Calculated properties

r2SCAN+rVV10 predicts that La2SnSe [R-3m, No. 166] has a density of 6.17 g/cm³, an energy above competing phases of 43 meV/atom, a cohesive energy of 5.23 eV/atom and a states at Fermi level of 0.30 per eV per atom.
DFT-r2SCAN predicts that Ca2(O2)Cl2 [C2/m] has a bulk modulus of 21 GPa.